First-principles data

formula & space group & functional & bulk over shear modulus & longitudinal sound speed [km/s] & transverse sound speed [km/s] & mean sound speed [km/s] & Debye temperature [K] & minimum lattice thermal conductivity [W/(m K)] \\
\hline
Hf1 La2 O5 & C2/c, monoclinic & r2SCAN & 2.31 & 5.62 & 2.95 & 3.29 & 396 & 1.0 \\